DFT results

formula; symmetry; case; functional; result
HfTiZrN3; No. 44; -; TM; V/N 11.1 Å3/atom
RhLi3O4; No. 65; +2% biaxial strain in (010), no Poisson relaxation; r2SCAN+D3(BJ); magnetic moment per atom 0.00 μ_B/atom